LAK predicts that RhPTe in P213 has a conduction-band effective mass of 1.67 m0.
r2SCAN+rVV10 gives Sc3Tl2InSe6 in C2/m (remark: doubtful) a conduction-band effective mass of 0.79 m0.
rVV10 predicts that MoSeTe in Pm (remark: doubtful) has a conduction-band effective mass of 0.73 m0.
WC predicts that RbSrBi in P4/nmm has a conduction-band effective mass of 0.15 m0.
r2SCAN+D3(BJ) predicts that Sc4SnO8 in C2/m has a conduction-band effective mass of 0.76 m0.
r2SCAN meta-GGA gives MgCd7SSe7 in P3m1 a conduction-band effective mass of 0.12 m0.
SCAN+rVV10 predicts that scandium orthotantalate in I-4m2 (remark: doubtful) has a conduction-band effective mass of 0.50 m0.
r2SCAN meta-GGA predicts that AgGa2PTe2 in I-4m2 has a conduction-band effective mass of 0.07 m0.